DFT results

Si: the Si(001) surface with 2 B and 4 H added, structure 3aeaa5 / PBEsol / energy relative to the starting structure -3.13 eV
monoclinic-phase HfO2 after incorporation of 1 fluorine and 2 hydrogen atoms and removal of 1 O (defect charge +1, structure no. 465821) / DFT (r2SCAN) / energy relative to the starting structure -1.38 eV
SiC: 4H-SiC with 2 Al and 3 C added, and 2 Si removed, in charge state −1, structure 08fc70 / DFT (r2SCAN) / energy relative to the starting structure -8.41 eV
SiO2: α-quartz with 1 N, 2 Na and 2 H added, and 1 O removed, in charge state +1, structure 96d1e5 / PBEsol / energy relative to the starting structure 0.22 eV